Calculated properties

wurtzite BeTe in P63mc, +0.75% biaxial strain in the (11-20) plane by r²SCAN => E(ε) − E(0) 1.076 meV atom⁻¹, ⟨σ∥⟩ (tension positive) 1.025 GPa
Cd5S4Se in #8, +3% uniaxial deformation along [010] by PET-OMat-S (machine-learned potential) => E(ε) − E(0) 3.585 meV atom⁻¹, σ_uniaxial (tensile > 0) 1.418 GPa
Ag2CO3 in P21/m, +2.25% shear strain between [001] and [010] by vdW-DF => E(ε) − E(0) 0.488 meV atom⁻¹, shearing stress 0.495 GPa
Cu in Fm-3m, +2% uniaxial strain along [001], other dimensions held by PET-OMAD-S (machine-learned potential) => E(ε) − E(0) 2.591 meV atom⁻¹, σ_uniaxial (tensile > 0) 3.579 GPa
rhombohedral lanthanum aluminate in #167, [1-100]–[11-20] shear strain: +0.75% by r2SCAN+SOC (remark: doubtful: the cell may not be fully relaxed) => E(ε) − E(0) 0.194 meV atom⁻¹, shearing stress 0.834 GPa
Se in P3121, +2.25% shear strain between [11-20] and [0001] by vdW-DF2 => E(ε) − E(0) 0.825 meV atom⁻¹, shearing stress 0.366 GPa
CdZn3S3Se in #160, [0001]–[11-20] shear strain: +1.5% by Stillinger-Weber (force field) => E(ε) − E(0) 0.491 meV atom⁻¹, shearing stress 0.482 GPa
SrHfV2O8 in #12, -1.5% uniaxial deformation along [001] by PBEsol => E(ε) − E(0) 0.903 meV atom⁻¹, σ_uniaxial (tensile > 0) -1.257 GPa
InAl5N4As2 in R3, +2.4% biaxial strain in the (0001) plane, other dimensions held by r²SCAN => E(ε) − E(0) 16.02 meV atom⁻¹, ⟨σ∥⟩ (tension positive) 6.436 GPa
hexagonal lanthanum oxide in #164, +0.75% uniaxial deformation along [1-100] by WC => E(ε) − E(0) 0.318 meV atom⁻¹, σ_uniaxial (tensile > 0) 0.830 GPa
WZ aluminum arsenide, -2.4% uniaxial deformation along [0001] by PET-MAD-S 1.6 (machine-learned potential) => E(ε) − E(0) 5.903 meV atom⁻¹, σ_uniaxial (tensile > 0) -3.411 GPa
Ba4O3 in #215, under biaxial strain of +1.2% in the (111) plane by LDA => E(ε) − E(0) 1.213 meV atom⁻¹, ⟨σ∥⟩ (tension positive) 0.620 GPa